r2SCAN on r2SCAN+rVV10 geometries predicts that a surface Ir atom (bonded to 9 Ir, and to C of the adsorbate; 0.1 Å above the adsorbate-free surface's top heavy atom) beside reacted AlHMe2 (split into CH3Al (on Ir), H (on Ir) and CH3 (on Ir)) on bare Ir(111) slab (coverage 0.98 per nm²) (remark: other products may be lower) has an initial-state Bader charge of Ir (no core hole) of 0.08 e and a Q<sub>Bader</sub> of Ir (final state, incl. core-hole charge) of -0.10 e.